DFT results

* gaseous Ge(iPr)Cl3⁻, doublet, anion of: trichloro(isopropyl)germane: ωB97X-D3(BJ) widest Cl–Ge–Cl angle 150 deg